Au4 Zn1 (C2/m), (201) face
functional: r²SCAN
surface energy σ: 0.95 J m⁻²

N2 Sc1 Ta1 (P63/mmc)
functional: r²SCAN
crystal density: 9.83 g/cm^3
energy relative to competing phases: -77 meV/atom
cohesive energy (E_coh): 7.26 eV/atom
electronic DOS g(EF): 0.01 per eV per atom

Cs4RbBiNbO3 (P21/c)
functional: r2SCAN+rVV10
elongation ratio of the Wulff shape: 1.04
degree of flatness of the equilibrium particle shape: 1.24
surface area fraction of the dominant form on the equilibrium crystal shape: 23 %
Wulff-averaged surface energy: 0.25 J m⁻²
formation energy of a 5 nm nanoparticle: -1.506 eV/atom
sphericity of the equilibrium crystal shape: 0.90

Rh (C2/m)
functional: r²SCAN
magnetic moment: 0.00 Bohr magnetons per atom